Calculated properties

compound  space group  functional  theoretical VBM–CBM gap [eV]
La₂Zn₅In₃  P4̄m2, No. 115  LDA  0.00
WZrSe₄  Cmm2, No. 35  r2SCAN+rVV10  0.00